Formula; System; Theory; Remark; Thermochemical threshold energy at 0 K [eV]
the gas-phase dissociative electron attachment e⁻ + MoCl4(OtBu) → MoCl3(OtBu)⁻ + Cl; -; ωB97M-V//ωB97X-D3(BJ); "not checked against measurements; far from the other functionals"; -0.07
the gas-phase dissociative ionization e⁻ + AlH2(NEtMe) → AlH(NEtMe)⁺ + H + 2 e⁻; -; B2GP-PLYP-D3(BJ)//ωB97X-D3(BJ); not checked against measurements; 9.80
the gas-phase dissociative electron attachment e⁻ + Re(OH)2 → Re(OH) + OH⁻; -; r2SCAN-D4//ωB97X-D3(BJ); "not checked against measurements; a ground state's spin is unsure"; 3.03
gas-phase reaction e + InH(OH₂) → H₂O⁺ + InH + 2e; -; PBE0-D3(BJ)//ωB97X-D3(BJ); not checked against measurements; 12.68
reaction HfOCl₂(g) + e⁻ → HfOCl⁺(g) + Cl⁻(g) + e⁻; -; PBE0-D3(BJ)//ωB97X-D3(BJ); not checked against measurements; 9.06
reaction TaOCl₃(g) + e⁻ → TaOCl₂⁺(g) + Cl⁻(g) + e⁻; -; PBE0-D3(BJ)//ωB97X-D3(BJ); not checked against measurements; 9.98
gas-phase dissociative ionization e⁻ + YCp2 → YCp⁺ + Cp + 2 e⁻; -; r2SCAN-D4//ωB97X-D3(BJ); not checked against measurements; 9.54
gas-phase dissociative electron attachment e⁻ + Ru(CO)3(py) → Ru(CO)2(py)⁻ + CO; py: pyridine; PBE0-D3(BJ)//ωB97X-D3(BJ); not checked against measurements; 0.63
gas-phase reaction e + AlH(OH₂) → H₂O⁺ + AlH + 2e; -; B2GP-PLYP-D3(BJ)//ωB97X-D3(BJ); "not checked against measurements; a structure keeps a stray imaginary mode"; 12.83
the gas-phase dissociative ionization e⁻ + SnHI2 → SnHI + I⁺ + 2 e⁻; -; B2GP-PLYP-D3(BJ)//ωB97X-D3(BJ); not checked against measurements; 11.65
the gas-phase dissociative electron attachment e⁻ + SeO2Cl → SeOCl⁻ + O; -; B2GP-PLYP-D3(BJ)//ωB97X-D3(BJ); "not checked against measurements; a ground state's spin is unsure"; 0.17
gas-phase dissociative electron attachment e⁻ + MgH(NEtMe) → Mg(NEtMe) + H⁻; -; PBE0-D3(BJ)//ωB97X-D3(BJ); not checked against measurements; 2.22